Simulation summary

## the first intermediate in the aqueous cleavage of the Si-N bond of Si(NH2)2(OH)-NHSiH3 (a cluster model of silicon nitride) by NH2O⁻, 3 further explicit waters, etchant at 1 mol/L, associative path; at this point: adduct
ωB97M-V/SMD//B3LYP-D4 results
Wiberg bond index of the Si–N bond to the leaving group: 0.72
intrinsic atomic orbital partial charge on the central silicon atom: 1.73 e
IAO charge on the leaving N: -1.18 e

## OH-terminated amorphous SiO2 (4.1 OH nm⁻²), reaction [C2H3O2]* + Ru(EtCp)(NC4H4) → EtCp* + [C2H3O2]Ru(NC4H4) (Ru(EtCp)(NC4H4) = (ethylcyclopentadienyl)(pyrrolyl)ruthenium) at a full inhibitor layer of acetic acid (bound by AcOH + OH* → C2H3O2* + H2O; 3.4 per nm²), 1.45 nm² periodic slab, gas held at 10 Pa
transition-state theory on rev-vdW-DF2//r2SCAN+rVV10 results
remark: not checked against measurements; a higher saddle may lie on the way; from a constrained structure, not a true saddle; one patch of a glass that a learned potential made; the by-product is still bonded; the slab has a lower form; with estimated vibrations
log10(r_net / s⁻¹) per site at 150 °C, competing reactions neglected: -27.3
log10(r_net / s⁻¹) per site at 250 °C, competing reactions neglected: -22.3
log10(r_net / s⁻¹) per site at 350 °C, competing reactions neglected: -19.1

## gaseous BO2⁺, triplet, cation of: boron dioxide
ωB97X-D3(BJ) results
ZPE: 0.210 eV

## Ag at the Σ11 (113)[1-10] symmetric tilt grain boundary of fcc Ir, one solute per 0.86 nm² of boundary area
PBEsol results
remark: the same calculation in r2SCAN missed its lab check
solute segregation energy to the lowest-energy site from a substitutional site in bulk Ir (negative if bound): -0.43 eV

## surface reaction NH3* → NH2* + H* on the Si-terminated IrSi(011) surface (axes b < a < c)
harmonic transition-state theory on optB88-vdW//rev-vdW-DF2 results
remark: the same calculation in rev-vdW-DF2 missed its lab check on barriers
decadic logarithm of the forward rate coefficient in s⁻¹ at 200 °C: 6.1
decadic logarithm of the forward rate coefficient in s⁻¹ at 300 °C: 7.2
decadic logarithm of the forward rate coefficient in s⁻¹ at 400 °C: 8.0
log10 of the reverse rate constant in s⁻¹ at 300 °C, per site at unit coverages: 5.5
log10 of the reactive sticking probability at 300 °C: 0.0

## substitutional Si_Hf defect at the (010) 180° domain wall of Pca2_1 Hf0.5Zr0.5O2, with the tetragonal pattern kept and the polar layers in register, cations ordered in planes that alternate along c, at +1% biaxial strain across the polar axis, charge 0, defect at (0, 0, 0) of the non-polar parent's cell, one defect per 53 Å² of wall, wall moving with oxygen staying in its cation tetrahedron
LDA on r2SCAN+rVV10 geometries results
remark: not checked against measurements; the defect partly reverses its neighbours; the wall slides freely from some places
overall energy barrier for the domain wall to pass the defect, easier direction: 1.065 eV
highest overall energy barrier for domain-wall motion past the defect in the harder direction: 1.065 eV

## VSi2 in P6222, interstitial C
RPBE results
remark: not checked against measurements
formation energy relative to the most stable C site in the extreme V-rich limit, where a native defect has zero formation energy: 0.41 eV
formation energy relative to the most stable C site in the extreme Si-rich limit, where a native defect has zero formation energy: 0.17 eV
E_f − E_f,min for C sites at mid-range chemical potentials: 0.00 eV

## amorphous HfO2 with 6.7 OH per nm², reaction O-[C4H12NSi]* + HfI4 → O-HfI3* + [C4H12NSi]I at a full inhibitor layer of bis(dimethylamino)dimethylsilane (bound by SiMe2(NMe2)2 + H* → SiC4H12N* + C2H7N; 1.7 per nm²), 1.19 nm² cell
r2SCAN+rVV10 results
remark: not checked against measurements; one patch of a glass that a learned potential made
E(adsorbed products) − E(separated reactants): -0.31 eV
reaction energy from the separated reactants to the separated products: -0.03 eV

## InCl3 + SiHCl3 → In(SiCl3)Cl2 + HCl (silylation, gas phase)
ωB97M-V//ωB97X-D3(BJ) results
remark: not checked against measurements
enthalpy of activation at 298 K (singlet pathway, from separated reactants): 155.1 kJ/mol

## W(110)-(2×1)-O (0.5 ML, threefold hollow sites), reaction BuSH → SBu* + H* (by S-H scission, on the surface's metal atoms; BuSH = butanethiol), cell footprint 1.13 nm²
RPBE//r2SCAN+rVV10 results
remark: r2SCAN+rVV10 missed its lab check on barriers
reaction barrier from the adsorbed state: 0.41 eV
TS energy relative to separated reactants: 0.44 eV

## D023 Al3Zr, r2SCAN-relaxed structure
HSE06 + Boltzmann transport with a constant relaxation time results
remark: the same calculation in r2SCAN missed its lab check on Hall coefficients for a constant mean free path; a component's sign depends on the scattering that is assumed
ordinary Hall coefficient R0 at 295 K in a weak field parallel to a (negative for electron-like carriers): -4.75 ×10⁻¹⁰ m³/C
normal Hall coefficient at 295 K in a weak magnetic field parallel to c (negative for n-type conduction): -0.797 ×10⁻¹⁰ m³/C
orientationally averaged weak-field ordinary Hall coefficient at 295 K: -3.43 ×10⁻¹⁰ m³/C

## oxygen vacancy near the HfO2/Si(001) interface, Si(001)/a-HfO2, lower interface (#2), 4.2 Å into the HfO2, bonded to 3 Hf
r2SCAN results
remark: one site in one model; one charge is only metastable; the defect moves or rebonds away from this site; not converged with the cell's size; a lower structure may be missing; the same calculation in HSE06 missed its lab check
+2/+1 CTL with respect to the VBM of Si: 2.03 eV
+2/0 CTL with respect to the VBM of Si: 1.39 eV

## P21/c HfO2 with 12.5% of the cations replaced by La and 12.5% by Nb, no applied stress, one SQS realization with cell contents Hf24La4Nb4O64
r2SCAN+rVV10 results
unit-cell angle β: 98.8 deg
cell volume divided by the number of cation sites: 35.80 Å3

## amorphous gallium zinc oxide with an atomic Ga:Zn ratio of 1:1, Zn atom (bonded to 4 O; 3.12 Å from the defect) at an O vacancy holding two H (charge 0; as two H on metals; the missing O was bonded to 2 Ga and 1 Zn; nearest metals Ga at 1.8 Å, Zn at 1.9 Å, Ga at 2.2 Å, Zn at 3.2 Å and Ga at 3.2 Å)
r2SCAN results
remark: such values missed their lab check; a learned potential made the glass; the sign means little, as η is near 1
⁶⁷Zn quadrupolar coupling constant C_Q: 22.1 MHz
EFG tensor asymmetry: 0.99

## InGaZnO4 quenched into the amorphous state at 3 K ps⁻¹, Zn atom (bonded to 4 O; 3.95 Å from the defect) at an O vacancy holding one H (charge -1; as H on metal; the missing O was bonded to 2 Ga and 1 Zn; nearest metals Ga at 1.6 Å, Zn at 1.7 Å, Ga at 2.1 Å, Ga at 3.1 Å and Zn at 3.5 Å)
r2SCAN results
remark: such values missed their lab check; a learned potential made the glass; it may ionize in a larger cell; metals trap two of the electrons, and in HSE06 such forms are almost never as stable as charge +1
⁶⁷Zn quadrupolar coupling constant C_Q: 36.8 MHz
EFG tensor asymmetry: 0.12

## surface reaction CO(a) → C(a) + O(a) on the Ni(111) facet
optB88-vdW//rev-vdW-DF2 results
remark: not checked against measurements
ΔrE for separately adsorbed species: 1.19 eV

## gas-phase dissociative electron attachment e⁻ + CHF2CHF → CHF=CHF + F⁻, parent molecule: 1,2,2-trifluoroethyl radical
B2GP-PLYP-D3(BJ)//ωB97X-D3(BJ) results
remark: not checked against measurements
thermochemical reaction threshold ΔE(0 K): -0.98 eV

## C in Fd-3m, B on C's site next to Be on C's site, charge 0, nearly C3v symmetry
r2SCAN results
average distance between the defect B atom and 3 neighboring C atoms: 1.528 angstrom
average distance between the defect Be atom and 2 neighboring C atoms: 1.594 angstrom
total spin magnetic moment: 1 μB

## the gas-phase dissociative electron attachment e⁻ + NbFCl2 → NbCl2⁻ + F
B2GP-PLYP-D3(BJ)//ωB97X-D3(BJ) results
remark: not checked against measurements; a ground state's spin is unsure
thermochemical reaction threshold ΔE(0 K): 4.51 eV

## initially clean wurtzite ZnO(10-10) surface after adsorption of 6.0 H atoms per nm², removal of one surface atom as H2O(g), simulation cell with a 1.34 nm² cross-section parallel to the surface
r2SCAN+rVV10 results
remark: not checked against measurements; an upper bound
removal energy at the easiest site found, with any ligands taken from the surface: 1.51 eV

## Ta(CH3)Cl2 adsorbed on the Si-terminated TaSi2(10-12) surface
optB88-vdW//rev-vdW-DF2 results
remark: the same calculation in rev-vdW-DF2 missed its lab check; the surface itself rearranges
formation energy relative to Ta(s), CH4(g), HCl(g) and H2(g): -2.64 eV

## wet-etch step in which HF in water breaks the In-P bond of the InP cluster model In(OH)2(H2O)-PH2, +3 explicit H₂O, c(etchant) = 1 mol/L, metal first coordinates the entering group, alternative to the most favorable path found
LC-ωPBE-D3(BJ)/SMD//B3LYP-D4 results
remark: this method missed its lab check; the metal has fewer neighbors than in many solids, so may react far more easily than its film; the metal may hold too few waters; ωB97M-V's barriers on metals are below measured ones
ΔG‡ at 25 °C (maximum rise in G from the reactants or any prior minimum): 77.3 kJ/mol

## β-Si3N4(0001) with 6.0 NH2/nm² and 6.0 NH/nm², band of the rock of CH3 bonded to N (mixed with the antisymmetric N-C stretch of CH3 bonded to N; the 2nd highest in wavenumber of 3 such; 10 modes per cell) at the reacting site after the step N-H* + Hf(NMe2)4 → N-Hf(NMe2)3* + HNMe2, cell covering 1.5 square nanometres
PBEsol results
remark: not checked against measurements; the product may have lower forms; rough, from few k-points
per-cell infrared absorption intensity summed over x and y in the surface plane: 84 km/mol

## reaction Rh(EtCp)(chd)* → Rh(chd)* + (EtCp)* on Rh(211), chd: 1,3-cyclohexadiene
rev-vdW-DF2 results
remark: DFT didn't follow the whole path; the saddle is mainly another motion than the bond's breaking
breaking Rh-C bond distance at the TS: 2.35 angstrom
magnitude of the TS imaginary frequency with the slab atoms held fixed: 29 cm^-1
net Bader charge of the adsorbate at the transition state: -0.21 e
zero-point energy contribution to the forward activation barrier: -0.04 eV

## a-In–Ga–Zn–O with cation ratio In:Ga:Zn = 10:1:1, Ga atom (bonded to 4 O; 2.85 Å from the defect) at interstitial H (charge -1; as a hydroxyl; nearest metals In at 2.5 Å, In at 2.8 Å, In at 2.8 Å, Ga at 2.8 Å and Zn at 2.9 Å)
r2SCAN results
remark: such values missed their lab check; a learned potential made the glass; it may ionize in a larger cell; metals trap two of the electrons, and in HSE06 such forms are almost never as stable as charge +1; includes a lasting rearrangement of the glass; the sign means little, as η is near 1
⁷¹Ga NMR quadrupolar coupling parameter C_Q: -21.6 MHz
EFG tensor asymmetry: 0.95

## Ni(cyclo[C(CHCH3)CHCHCHCH]) adsorbed on Al/Ni-terminated NiAl(110) precovered with 2.1 I per nm², 0.94 nm² of surface per periodic cell
optB88-vdW//rev-vdW-DF2 results
remark: the same calculation in rev-vdW-DF2 missed its lab check on clean surfaces
formation energy E_f with respect to solid nickel and gaseous CH4 and H2: 6.64 eV
change in adsorption energy relative to the clean surface (positive = weaker binding): -0.13 eV

## Pt(111) with adsorbed PF3
rev-vdW-DF2 results
shortest P-Pt distance (adsorbate P, surface Pt): 2.15 angstrom
intramolecular F–P bond length of the adsorbed species: 1.56 angstrom

## near-interface V_O at Si(001)/SiO2, interface model 2, z = 3.9 Å into a-SiO2 (z = 0 at interface 1), bonding neighbors: 2 Si
HSE06 results
remark: one site in one model
net spin moment of the cell at charge 0: 0.00 μB
minimum Si–Si distance across the vacancy (q = 0): 2.43 angstrom

## polar orthorhombic (Pca21) HfO2 with N on 3.12% of the anion sites and compensating vacancies on 1.56% of the O sites, (111) film at -2% biaxial strain, Hf32O61N2 cell
r2SCAN results
remark: not checked against measurements
orientationally averaged static dielectric constant, clamped cell: 20.5
through-thickness static dielectric constant at fixed strain: 21.9
ε∞ (mean): 4.79
ε11^S (static, a = long axis): 18.4
static dielectric constant along b at fixed strain: 21.5
static dielectric constant along the polar c axis at fixed strain: 21.7

## RhSe2 in Pnma, relaxed using the r2SCAN functional, b the shortest axis and a the longest
PBEsol + Boltzmann transport with a constant mean free path results
remark: the same calculation in r2SCAN missed its lab check; it has a gap, or nearly one, in some functional, so may be no metal
ordinary Hall coefficient R0 at 295 K in a weak field parallel to a (negative for electron-like carriers): 3.16 ×10⁻¹⁰ m³/C
ordinary Hall coefficient for B ∥ b and ωcτ ≪ 1 at 295 K (RH < 0 for electrons): -21.1 ×10⁻¹⁰ m³/C
normal Hall coefficient at 295 K in a weak magnetic field parallel to c (negative for n-type conduction): -10.2 ×10⁻¹⁰ m³/C
orientationally averaged weak-field ordinary Hall coefficient at 295 K: -9.38 ×10⁻¹⁰ m³/C

## reaction Nb(N(CH3)2)2* + H* → Nb(N(CH3)2)* + HN(CH3)2* on Si-terminated NbSi2(10-12)
r2SCAN+rVV10//rev-vdW-DF2 results
remark: the same calculation in rev-vdW-DF2 missed its lab check
barrier height from the separately adsorbed reactants: 1.48 eV

## amorphous indium gallium oxide with an atomic In:Ga ratio of 3:1, random O atom, defectless
r2SCAN with a full core hole results
remark: such values missed their lab check; a learned potential made the glass
mean O K-edge onset energy of the 5 sites coordinated by 3 In and 1 Ga (at a cross section of 0.25 Mb, 1 eV broadening, aligned to the experimental ZnO peak): 532.11 eV
onset energy E_onset of the O K absorption edge at 0.25 Mb (average of the 6 sites with a first coordination shell of 4 In, 1 eV broadening, calibrated against the measured ZnO peak): 531.76 eV
mean O K-edge onset energy of the 6 sites coordinated by 1 In and 2 Ga (at a cross section of 0.25 Mb, 1 eV broadening, aligned to the experimental ZnO peak): 532.27 eV
centroid of the O K-edge X-ray absorption spectrum between 528 and 548 eV, broadened by 1 eV, aligned to the experimental peak of ZnO and averaged over 32 sites: 538.34 eV
minimum over 32 sites of the intensity-weighted mean energy of the O K-edge absorption in the 528–548 eV range, with 1 eV broadening and calibration to the measured ZnO peak: 537.93 eV
O K-edge absorption centroid (528–548 eV, 1 eV broadening, calibrated to the measured ZnO peak, maximum over 32 sites): 538.87 eV